Formula & Functional & Remark & Migration barrier of the interstitial B [eV] \\
\hline
B diffusion in bulk hcp Ru & RPBE & the same calculation in r2SCAN missed its lab check & 1.67 \\
B diffusion in bulk Rh & PBEsol & the same calculation in r2SCAN missed its lab check & 2.31 \\